adsorbate-free Ru(0001) surface, ordered monolayer of the sulfonic acid C18H38O3S (R-SO3H → RSO3* + ½ H2, R = octadecyl), 3.97 molecules per nm², 1 per cell; optB88-vdW on rev-vdW-DF2 geometries (remark: this kind of calculation missed its lab check; such changes were mostly too negative; noisy by about 0.05 eV); coating-induced work function change -2.85 eV
zirconium disilicide (space group Cmcm, #63), (101) top surface, current in that plane and perpendicular to [10-1], single crystal with fully diffuse surfaces; r2SCAN + a Boltzmann size-effect model (remark: not checked against measurements; its bulk resistivity comes from a calculation that missed its lab check); ρ_film (5 nm, 295 K) 76.6 uOhm cm; ρ_film (10 nm, 295 K) 55.9 uOhm cm; ρ_film (20 nm, 295 K) 44.7 uOhm cm
P21/c-phase ZrO₂ doped with lanthanum (6.25% of cations), with oxygen vacancies on 1.56% of oxygen sites for charge compensation and on another 1.56% without compensation, stress-free, one quasi-random Zr30La2O62 cell; r2SCAN (remark: not checked against measurements); min(a_pc, b_pc, c_pc) 5.166 Å; intermediate pseudocubic lattice constant 5.256 Å; max(a_pc, b_pc, c_pc) 5.343 Å
1T-ZrS₂ monolayer, free-standing, with one top-side S point vacancy and one Pd atom; RPBE on r2SCAN+rVV10 geometries (remark: the same calculation in r2SCAN+rVV10 missed its lab check); adsorption energy at the most stable site, relative to the isolated atom (positive = bound) 3.27 eV; saddle-point energy for passing through, measured from the free-atom limit -1.31 eV; relative energy of the deepest site (zero: adatom on pristine sheet) -0.47 eV; transition-state energy of through-layer migration, adatom on the pristine layer as reference 1.49 eV
CH₃CH₂OH(ads) → CH₃CHOH(ads) + H(ads) on the Cu(111) surface; RPBE//rev-vdW-DF2; transition-state energy referenced to the vapor-phase reactant 1.58 eV
asymmetric 46.4° grain boundary (12 -11 5)/(16 -3 -5) (Σ29) in CsCl-type NiAl; PBEsol (remark: not checked against measurements); excess energy of the grain boundary per unit area 1.2 J/m²
HfF₄(100) carrying one additional HfF₄ formula unit, reaction Hf(acac)2* + F* + Hacac(g) → Hf(acac)3* + HF(g) at the added Hf atom (originally bonded to 6 F), 1.52 nm² cell; rev-vdW-DF2//r2SCAN+rVV10 (remark: not checked against measurements; a state may be metastable; crowded by its periodic images); reaction energy of the ligand's uptake -0.09 eV
metal-insulator-metal stack (monoclinic HfO₂(010), W(110) electrodes, O excess of 5.6 atoms/nm²), Hf atom (bonded to 6 O at 1.98 to 2.38 Å; 3.5 Å from the defect's centre; 3.0 Å into the monoclinic HfO2(010) from the electrode's outer plane) at Cl on O's site (2.1 Å into the monoclinic HfO2(010) from the electrode's outer plane) in a stack; LAK ΔSCF on r2SCAN geometries (remark: atoms' shifts narrowly missed their lab check; one small model of the interface; includes a wider rearrangement of the stack; atoms move off their sites; without the defect, a final state screened by an electron from the metal, up to 1 eV under the poorly screened one; a final state screened by an electron from the metal, up to 1 eV under the poorly screened one; the frozen core made Hf's shifts 21% too large in test molecules); XPS binding-energy shift of Hf 4f from the same atom's defect-free value -0.13 eV
magnesium oxide, B(Mg) center, charge -1, B relaxed off the site; r2SCAN + T-matrix (remark: not checked against measurements; the defect's scattering is probably a little low; a weak resonance can come from the cell's size); resonance frequency for phonon scattering 4.7 THz
clean C54-TiSi₂(001), surface Ti atom (bonded to 7 Si, and to Cl and Al of the adsorbate; 0.1 Å above the adsorbate-free surface's top heavy atom) beside reacted AlCl3 (inserted into a surface bond), coverage 0.64 per nm²; PBEsol ΔSCF on r2SCAN+rVV10 geometries (remark: its lab check passed, but had no case like this; the thin slab distorts; the surface is metastable, as it has a lower form; other products may be lower); Ti 2p3/2 binding energy shift relative to the substrate peak 0.57 eV
hydroxyl-covered monoclinic HfO₂(-111) with OH densities of 2.3 nm⁻² (terminal) and 2.3 nm⁻² (bridging), C atom (bonded to 3 C and Ru; one of 2 alike) of intact adsorbed tricarbonyl(2,3-dimethylbutadiene)ruthenium, coverage 0.76 per nm²; r2SCAN ΔSCF on r2SCAN+rVV10 geometries (remark: not checked against measurements); core-level C 1s binding-energy shift (relative to C bonded to 3 C and Ru in gaseous Ru(dmbd)(CO)3) -0.13 eV; initial-state part of the C 1s shift (relative to C bonded to 3 C and Ru in gaseous Ru(dmbd)(CO)3) 0.72 eV; final-state (screening) part of the C 1s shift (relative to C bonded to 3 C and Ru in gaseous Ru(dmbd)(CO)3) -0.85 eV
(0001) surface of β-Si₃N₄ bearing 6.0 NH₂ and 6.0 NH per square nanometer, band of the scissor of NH2 bonded to Si (mixed with the antisymmetric deformation of CH3 bonded to N; one mode per cell) at the reacting site after the step N-H* + SiMe2(NMe2)2 → N-SiMe(NMe2)2* + CH4, 1.5 nm² cell; rev-vdW-DF2 (remark: such values missed their lab check in r2SCAN+rVV10; the product may have lower forms); harmonic wavenumber 1492 cm⁻¹
decomposition of surface-bound H₂ to 2 surface-bound hydrogen atoms on Ir(111) already carrying 9.7 O per nm², 1.03 nm² cell; r2SCAN+rVV10//rev-vdW-DF2 (remark: the same calculation in rev-vdW-DF2 missed its lab check on clean surfaces' barriers; the barrier may be too high, as the path starts above the reactants' lowest state; a stray imaginary mode, so a lower structure may lie near; the layer rearranges into a higher form than its reference, and a lower one may exist; the search may have missed a lower arrangement of the layer; DFT didn't follow the whole path; the clean surface's value is doubtful); E_TS(covered) − E_TS(clean), both relative to the gas phase 0.33 eV
Sc-substituted AlN (layered hexagonal, no buckling allowed, 33.3 cation% Sc in total, packed plane by plane into adjoining basal planes), stress-free, Al32Sc16N48 cell; PBEsol; a-axis lattice constant 3.468 Å; lattice parameter c 4.210 Å
fluorinated wurtzite ZnO(10-10), with 11.9 F per nm², reaction ZnCl* + F* + SiCl4(g) → ZnCl2* + SiFCl3(g) at a top Zn atom (originally bonded to 4 F and 1 O), 1.34 nm² cell; RPBE//r2SCAN+rVV10 (remark: not checked against measurements; a state may be metastable; the surface is metastable, as it has a lower form); reaction energy of the ligand's uptake -0.76 eV
gas-phase dissociative ionization e⁻ + Ni(CO)3(NCMe) → Ni(CO)3 + MeCN⁺ + 2 e⁻, NCMe: acetonitrile; ωB97M-V//ωB97X-D3(BJ) (remark: not checked against measurements; the double hybrid and the other functionals disagree); thermochemical threshold at 0 K 12.38 eV